HSE06 predicts that a ScZrIn(10-10) slab (P63/mmc) (13.0 Å film) has a computed VBM–CBM gap of 0.00 eV. HSE06 gives AlGa5P4As2 (Cm) a computed VBM–CBM gap of 1.96 eV. HISS predicts that a TiCuAl2(11-20) slab (R-3m) (7.1 Å film) has a computed VBM–CBM gap of 0.00 eV. LDA gives NbNi3 (P63/mmc) a computed VBM–CBM gap of 0.00 eV. N12 gives the (10-10) surface of Ni2CuIn2 (P-3m1) (14.3 Å film) a computed VBM–CBM gap of 0.00 eV. HSE12s gives a Rh3In4(0001) slab (R-3m) (14.5 Å film) a computed VBM–CBM gap of 0.00 eV. LDA gives Ag2Cd2Ga2TeSe5 (P1) a computed VBM–CBM gap of 0.00 eV. HSE06 predicts that Sn3Te (P4/mmm) has a computed VBM–CBM gap of 0.00 eV. HSE06 predicts that a CaMnAsH(100) slab (P4/nmm) (7.6 Å film) has a computed VBM–CBM gap of 0.00 eV. HSE06 gives a (10-10) thin film of Y3PdAl3Si2 (about 12 Å thick (on the ordered crystal's own axes)) a computed VBM–CBM gap of 0.00 eV. HISS gives the (11-20) surface of C40 VSi2 (P6222) (7.5 Å film) a computed VBM–CBM gap of 0.00 eV. Measurements on bulk VSi2 (P6222) find a band gap of 0 eV (a metal, no gap). HSE06 gives the (100) surface of CdHgS2 (P-4m2) (14.5 Å film) a computed VBM–CBM gap of 1.62 eV. GW (G₀W₀@PBEsol) gives the (010) surface of CaAuBiSe3 (P21/m) (6.0 Å film) a computed VBM–CBM gap of 3.06 eV. HSE06 predicts that a NiPtO3(11-20) slab (R-3) (10.3 Å film) (remark: not the ground state) has a computed VBM–CBM gap of 0.94 eV. optPBE-vdW gives cupric oxide (CuO) (I4/m) a computed VBM–CBM gap of 0.00 eV. optB88-vdW predicts that a Sr2AgZn(010) slab (Amm2) (4.5 Å film) has a computed VBM–CBM gap of 0.00 eV.